DFT results

TaNiCu in P-6m2
functional: r²SCAN
quadrupole coupling size (Ni): 9.00 MHz
highest NQR line (Ni): 4.50 MHz
field gradient Vzz (Cu): 5.26 ×10²¹ V/m²
field gradient's asymmetry (Cu): 0.00
quadrupole coupling size (Cu): 28.0 MHz
highest NQR line (Cu): 14.0 MHz

Ta2NbMo5 in I4/mmm
functional: r²SCAN
quadrupole coupling size (Nb): 14.0 MHz
highest NQR line (Nb): 2.33 MHz

Ba2Ru3O9 in I23
functional: r²SCAN
quadrupole coupling size (Ru): 42.3 MHz
highest NQR line (Ru): 12.2 MHz

RbIrH2Cl8 in P-1
functional: r2SCAN+rVV10
quadrupole coupling size (H): 0.134 MHz
highest NQR line (H): 0.101 MHz